Simulation summary

When the reaction N-GaMe2* + N2H4 → N-GaMe(NHNH2)* + CH4 (co-reactant's ligand exchange; following N-H* + GaMe3 → N-GaMe2* + CH4; the grafted Ga is bonded to one N and one NH2 of the surface) on GaN(10-10), with one NH2 on each top Ga and one H on each top N (0.99 nm² cell) is calculated with r²SCAN+rVV10, the zero-point correction to the activation barrier (from the adsorbed state) is -0.15 eV, the zero-point correction to the transition-state energy (relative to the separated reactants) is -0.13 eV, the zero-point correction to the adsorption energy before reaction is 0.02 eV and the zero-point correction to the reaction energy (from the separated reactants to the separated products) is -0.05 eV.

When Y on Hf's site in HfSiO4 [I41/amd] (charge 0, spin 1/2, about C1 symmetry, nucleus: O with 1 Si at 1.64 Å and 2 Hf at 2.14 to 2.26 Å, 2.66 Å from the atom with the most spin) is calculated with HSE06 (remark: the defect's images may have set the spin's place), the principal ¹⁷O hyperfine value (smallest in size) is -2.67 MHz, the principal ¹⁷O hyperfine value (middle in size) is -2.76 MHz, the principal ¹⁷O hyperfine value (largest in size) is -10.5 MHz and the core-polarization part of the isotropic ¹⁷O hyperfine coupling is 1.91 MHz.

We ran TASK on r²SCAN geometries on Se-doped 4H-SiC (P6₃mc, 3.0×10²¹ cm⁻³, 6.25% of C sites substituted) (periodic array of neutral dopants, site beside 4 Si (hexagonal), at the undoped r2SCAN lattice, site symmetry 3m, no spin-orbit coupling) (remark: not checked against measurements; the structure may be peculiar to so small a cell; another form is close in energy, and other methods may prefer it; one dopant per cell can't show mixed charge states) and found that its number of free carriers per dopant in the host's bands is 0.00.

We ran LC-ωPBE-D3(BJ)/SMD//B3LYP-D4 on Ta–O bond cleavage in TaO(OH)2-OTaO(OH)2 (a cluster model of Ta2O5) by H3PO4 in aqueous solution (no further explicit waters, etchant at 1 mol/L, a path on which the metal first binds the new group) (remark: this method missed its lab check; the metal has fewer neighbors than in many solids, so may react far more easily than its film; the metal may hold too few waters; ωB97M-V's barriers on metals are below measured ones; forms with a further bridge, which can be much lower, were left out) and found that its Gibbs energy barrier at 25 °C (largest rise from the reactants or any minimum reached first) is 67.5 kJ/mol and its log10 of the Eyring rate per bond in s⁻¹ (25 °C, 1 mol/L of etchant) is 1.0.

When an O atom (bonded to 4 Zn; 2.78 Å from the defect) at an O vacancy holding one H (charge -1; as H on metal; the missing O was bonded to 1 In, 1 Ga and 2 Zn; nearest metals Ga at 1.9 Å, Zn at 2.1 Å, In at 2.4 Å, Zn at 2.6 Å and In at 3.3 Å) in amorphous In-Ga-Zn oxide (In:Ga:Zn = 1:1:4) is calculated with HSE06 on r²SCAN geometries (remark: such values missed their lab check; a learned potential made the glass; it may ionize in a larger cell; metals trap two of the electrons, and in HSE06 such forms are almost never as stable as charge +1), the quadrupole coupling C_Q of ¹⁷O is 2.97 MHz.

When cation-codoped polar orthorhombic HfO2 containing Sc (6.25% of cation sites) and P (6.25% of cation sites) (stress-free, one quasi-random Hf28Sc2P2O64 cell) is calculated with PBEsol (remark: not checked against measurements), the lattice constant a is 5.264 Å, the lattice constant b is 4.999 Å and the lattice constant c is 5.039 Å.

When ZrO2:(Y,H) in the polar Pca2₁ phase, 3.12% cation-site Y and 1.56% anion-site H (stress-free, one quasi-random Zr31YO63H cell, single domain, axis 1 the long one and 3 along the polarization as counted from fluorite) is calculated with r2SCAN (remark: not checked against measurements), the piezoelectric constant e33 is -1.42 C/m², the piezoelectric constant e31 is -1.82 C/m², the piezoelectric constant e32 is -1.84 C/m², the piezoelectric constant e15 is -0.28 C/m² and the piezoelectric constant e24 is 0.71 C/m².

We ran rev-vdW-DF2 on the band of the rock of CH3 bonded to Si (the higher in wavenumber of 2 such; 3 modes per cell) at the reacting site after the step SiMe3(NMe2) → SiMe3* + NMe2* on clean Rh(111) (1.0 nm² cell) (remark: such values missed their lab check in r2SCAN+rVV10; the product may have lower forms) and found that its harmonic wavenumber (intensity-weighted mean) is 800 cm-1.

When Ca on Zr's site in ZrSi2 [Cmcm] (rich limits set by the pure elements or spontaneous vacancies, ignoring other compounds) is calculated with RPBE on r²SCAN geometries (remark: not checked against measurements), the solution energy (Zr-rich, Ca from bulk Ca) is 1.59 eV and the solution energy (Si-rich, Ca from bulk Ca) is -0.07 eV.

When gaseous TeO3 (name: tellurium trioxide) is calculated with binary-encounter-Bethe (BEB) theory on Hartree-Fock orbitals with an ωB97M-V threshold (remark: not checked against measurements), the total electron-impact ionization cross section at 15 eV is 0.243 Å² and the total electron-impact ionization cross section at 20 eV is 1.56 Å².

We ran RPBE//r²SCAN+rVV10 on the reaction Ni* + 2 Htfac(g) → Ni vacancy holding 2 H + Ni(tfac)2(g) (tfac = trifluoroacetylacetonate) at a top Ni atom (originally bonded to 5 O) on clean NiO(100) (1.38 nm² cell) (remark: r2SCAN+rVV10 missed its lab check on which materials etch; another spin state is close in energy) and found that its overall reaction energy per atom removed is -0.42 eV.

When one impact of a neutral 25 eV Ne atom on F/Si(100) at a coverage of 13.5 atoms/nm² (starting from the clean p(2×2) buckled-dimer surface) (incident along the normal, aimed at a point 0.1 Å from the highest Si atom, on a line that passes 1.30 Å from F 0.8 Å above the top and 1.50 Å from F 0.6 Å above the top, slab at 0 K, at the moment of the greatest force on the projectile) is calculated with RPBE on r²SCAN geometries (remark: not checked against measurements; one trajectory, not a mean), the potential energy (relative to the slab at rest and the projectile far away) is 16.18 eV.

When Mn on O's site in IrO2 [P42/mnm] is calculated with optB86b-vdW on r²SCAN geometries (remark: not checked against measurements), the solution energy (against bulk Mn and O2) is 4.29 eV.

We ran r²SCAN+rVV10//rev-vdW-DF2 on the reaction Ir(CH2CHCH2)(CO)3* + O* → Ir(CO)3* + CH2CH(CH2)O* on Ir(111) precovered with 7.4 O per nm² (1.61 nm² cell) (remark: the same calculation in rev-vdW-DF2 missed its lab check on clean surfaces' barriers; a ligand is bound by another atom than usual; an adsorbed state may be short-lived; the barrier may be far too high, as the path may not begin at the reactant's lowest pose; a lower path, on which other bonds change too, may exist; the barrier may be too low, as DFT didn't follow the whole path; a lower path may have been missed) and found that its activation barrier from the separately adsorbed reactants is 2.98 eV.

When a surface W atom (bonded to 2 O and 10 W, and to Cl of the adsorbate; 1.1 Å below the adsorbate-free surface's top heavy atom; one of 2 alike) beside the adsorbed product of the step TiCl4 → TiCl3* + Cl* on W(110)-(2×1) with 0.5 ML of O in threefold hollow sites (coverage 0.88 per nm²) is calculated with r²SCAN+rVV10 (remark: the product may have lower forms), the shortest bond length W-O is 1.99 Å, the longest bond length W-O is 2.12 Å, the shortest bond length W-W is 2.61 Å, the longest bond length W-W is 3.19 Å and the bond length W-Cl (to the adsorbate) is 2.77 Å.

When an O atom (in C5CrO5; bonded to C, and to Hf of the surface; one of 2 alike) of the adsorbed product of the step Cr(CO)6 → Cr(CO)5* + CO on HfO2(-111) (monoclinic, hydroxylated, 2.3 terminal OH nm⁻² + 2.3 bridging OH nm⁻²) (coverage 0.76 per nm²) is calculated with r²SCAN on r²SCAN+rVV10 geometries (remark: the product may have lower forms; less sure, as electrons probably drifted into a level that the hole pulls down), the Bader charge of O (with the core hole, counting its charge) is -0.74 e and the adsorbate's gain of Bader electrons with the core hole (which overstates the charge transfer) is 0.15.

We ran HISS on the Cl_O defect in a-In-Ga-O (In/Ga = 1/1) (at an O site originally bonded to Ga at 1.83 Å, In at 2.09 Å, In at 2.10 Å) (remark: a learned potential made the glass; not checked against measurements; one site in one model; includes a lasting rearrangement of the glass) and found that its reaction energy of filling the O vacancy (negative if favourable) (from ½Cl2, charge 0 when empty and +1 when filled, Fermi level at the conduction band minimum) is -2.57 eV and its reaction energy of filling the O vacancy (negative if favourable) (from ½Cl2, charge +2 when empty and +1 when filled, Fermi level at the conduction band minimum) is -2.62 eV.

When the reaction CHC* → C2* + H* on Al/Cu-terminated η2-CuAl(001) (axes b < c < a) is calculated with RPBE//rev-vdW-DF2, the activation barrier from the adsorbed reactant is 1.13 eV.

When Sb_Ta in a-Ru37Ta37N26 (mean over sites) is calculated with RPBE on r²SCAN geometries (remark: not checked against measurements; a learned potential made the glass; some hops end in hardly any well; only 2 sites gave a value; sites were chosen for an easy hop of the host's atom), the barrier to hop into a neighbouring Ta vacancy is 0.73 eV.

When a surface Ti atom (bonded to 7 Si, and to N of the adsorbate; 0.2 Å above the adsorbate-free surface's top heavy atom; one of 2 alike) beside intact adsorbed Ta(NtBu)(NEt2)3 on pristine (001) facet of C54-type TiSi2 (coverage 0.64 per nm²) is calculated with r²SCAN ΔSCF on r²SCAN+rVV10 geometries (remark: its lab check passed, but had no case like this; the thin slab distorts; the surface is metastable, as it has a lower form; partly dissociated, with a bond stretched by over 18%; its calibration, in a metal, may not carry over; at best metastable, as a reacted form is lower; a bond of the surface opens), the core-level Ti 2p3/2 binding energy (from the Fermi level, calibrated to one measured line) is 454.10 eV.

We ran r²SCAN+rVV10 on the band of the umbrella of CH3 bonded to O (2 modes per cell) at the reacting site after the step N-H* + Si(nPr)(OMe)3 → N-Si(nPr)(OMe)2* + MeOH on β-Si3N4(0001) with 6.0 NH2 and 6.0 NH per nm² (1.5 nm² cell) (remark: such values missed their lab check in r2SCAN+rVV10; the product may have lower forms) and found that its harmonic wavenumber of the band's lowest mode is 1464 cm-1 and its harmonic wavenumber of the band's highest mode is 1470 cm-1.

When a single Co adatom at a close-packed step of Pt(100) is calculated with transition-state theory on r²SCAN+rVV10 (remark: this method missed its lab check on barriers; the prefactor is assumed, and may be tenfold off), the rate per path of descending the step by exchange (25 °C) is 0.038 s⁻¹, the rate per path of descending the step by exchange (100 °C) is 26 s⁻¹, the rate per path of descending the step by exchange (250 °C) is 44000 s⁻¹ and the rate per path of descending the step by exchange (400 °C) is 2.7e+06 s⁻¹.

We ran HSE06 (relaxed in HSE06) on a substitutional fluorine impurity (F_O) in amorphous In-Ga-Zn-O of composition In:Ga:Zn = 1:1:2 (at an O site originally bonded to Ga at 1.79 Å, Ga at 1.85 Å, Zn at 1.94 Å) (remark: a learned potential made the glass; not checked against measurements; one site in one model; it settled at another place or with other bonds) and found that its Fermi level, counted upwards from the conduction band minimum, at which the ion takes two electrons and parts into a neutral O vacancy and a distant ion (charge +1) is 0.13 eV.

We ran rev-vdW-DF2 on the band of the O-H stretch of OH bonded to Hf (one mode per cell) at the reacting site after the step O-H* + O-Hf(OH)3* → (O)2Hf(OH)2* + H2O (earlier: HfCl4 binds at O-H and loses Cl as HCl, then H2O replaces the grafted group's Cl with OH, releasing HCl (three times)) on (0001)-oriented α-Al2O3 with a hydroxylated surface (15.3 bridging OH sites/nm²) (1.4 nm² cell) (remark: such values missed their lab check in r2SCAN+rVV10; the product may have lower forms) and found that its harmonic wavenumber is 3732 cm-1.